Simulation summary

HSEsol run on Al₂Na₆As₃P (Cm) (remark: doubtful: it includes the strain energy of another functional's geometry) finished: Na₃AlAs₂–Na₃AlP₂ mixing energy (Ibam endmembers as reference) = 0.748 meV/atom
HSE06 hybrid DFT run on AlNa₃AsP (C2/m) (remark: doubtful: it includes the strain energy of another functional's geometry) finished: Na₃AlAs₂–Na₃AlP₂ mixing energy (Ibam endmembers as reference) = 1.445 meV/atom